DFT results

aqueous equilibrium [Al(H2O)6]³⁺ + C10H12N2O8⁴⁻ ⇌ [Al(C10H12N2O8)]⁻ + 6 H2O, ligand, in any protonation state: ethylenediaminetetraacetate by r²SCAN-D4/SMD//B3LYP-D4 with no outer waters (remark: the same calculation in ωB97M-V/SMD missed its lab check; the method's mean absolute error on like measurements is 8.8 log units) -> log10 of the complex formation constant at 25 °C 63.7
the aqueous equilibrium [IrCl3(H2O)3] + Cl⁻ ⇌ [IrCl4(H2O)2]⁻ + H2O by PBE0-D3(BJ)/SMD//B3LYP-D4 with 12 explicit outer waters (remark: the same calculation in ωB97M-V/SMD missed its lab check; the method's mean absolute error on like measurements is 2.2 log units) -> log10 of the complex formation constant at 25 °C 0.1